{"formula": "3C-SiC", "sg": "F-43m", "case": "Ru-on-C substitution", "xc": "DD-RSH-CAM", "distance from the Ru atom to its nearest neighbour, Si (charge +2) [Å]": 2.20, "displacement of the Ru atom from the lattice site (charge +2) [Å]": 0.89, "distance from the Ru atom to its nearest neighbour, Si (charge +1) [Å]": 2.15, "displacement of the Ru atom from the lattice site (charge +1) [Å]": 0.96, "distance from the Ru atom to its nearest neighbour, Si (charge 0) [Å]": 2.15, "displacement of the Ru atom from the lattice site (charge 0) [Å]": 0.00}
{"formula": "beta-MoSi2", "sg": "P6222", "case": "interstitial Ru", "xc": "DFT (r2SCAN)", "distance from the Ru atom to its nearest neighbour, Si (charge -2) [Å]": 2.13}
{"formula": "zinc-blende Ge₀.₅Si₀.₅", "case": "Ru interstitial defect", "xc": "hybrid DFT (HSE06)", "distance from the Ru atom to its nearest neighbour, Si (charge +1) [Å]": 2.42}